PBE0-1/3 run on rhombohedral LaF2I (R-3m), neutral vacant iodine site (Va_I), 32 atoms per supercell finished: calculated widest gap near the Fermi level = 2.932 eV, calculated gap between filled and empty levels = 2.510 eV, net spin moment of the cell = 1 μB, largest spin moment on one atom = 0.058 μB
r²SCAN50 run on trigonal TeAs2 (P-3m1) (remark: doubtful) finished: calculated widest gap near the Fermi level = 1.265 eV, calculated gap between filled and empty levels = 1.265 eV
PBEsol run on orthorhombic CdZn2STe2 (C222), neutral vacant zinc site (Va_Zn), 24 atoms per supercell finished: calculated widest gap near the Fermi level = 0.290 eV, calculated gap between filled and empty levels = 0.000 eV
PBEsol run on hexagonal cadmium sulfide, titanium at the cadmium position (Ti_Cd), 25% Ti doping finished: calculated widest gap near the Fermi level = 1.323 eV, calculated gap between filled and empty levels = 0.000 eV; vs observed: undoped CdS (hexagonal, P63mc): band gap = 2.53 eV
HSE06 run on rhombohedral H6Cu3NiO6Cl2 (R-3m), neutral vacant oxygen site (Va_O), 36 atoms per supercell (remark: doubtful) finished: calculated widest gap near the Fermi level = 1.575 eV
MN12-SX run on MgHfNi2Bi2 (Fdd2) finished: calculated widest gap near the Fermi level = 0.351 eV, calculated gap between filled and empty levels = 0.351 eV
HSE06+D3(BJ) run on triclinic Zr3Ti2S10 (P-1), selenium at the sulfur position (Se_S) (site 2 of 5), substituted fraction x = 1/20 finished: calculated widest gap near the Fermi level = 1.212 eV, calculated gap between filled and empty levels = 1.212 eV
sX-LDA run on chalcopyrite-type zinc germanium phosphide finished: calculated widest gap near the Fermi level = 1.536 eV, calculated gap between filled and empty levels = 1.536 eV; vs observed: band gap = 2.2 eV
SCAN run on SnSi7Ge8 (Pmm2), Al substituting for Si (site 4 of 5), 1 in 14 finished: calculated widest gap near the Fermi level = 0.406 eV, calculated gap between filled and empty levels = 0.000 eV
HSE06 run on monoclinic zirconium molybdate (ZrMo2O8) (C2/m), tantalum at the molybdenum position (Ta_Mo), substituted fraction x = 1/8 (remark: doubtful: the cells may differ in a second way, such as a distortion that only some of them made, so their differences needn't come from the stated change) finished: calculated widest gap near the Fermi level = 2.474 eV, calculated gap between filled and empty levels = 2.474 eV
MS2 run on triclinic InGa2AlP4 (P1), germanium at the phosphorus position (Ge_P) (site 4 of 8), substituted fraction x = 1/16 finished: calculated widest gap near the Fermi level = 0.768 eV, calculated gap between filled and empty levels = 0.000 eV
DD-RSH-CAM run on tetragonal MgZn2Te3 (I-4m2), neutral vacant tellurium site (Va_Te) (next to 4 Zn), 30 atoms per supercell finished: calculated widest gap near the Fermi level = 2.698 eV, calculated gap between filled and empty levels = 2.698 eV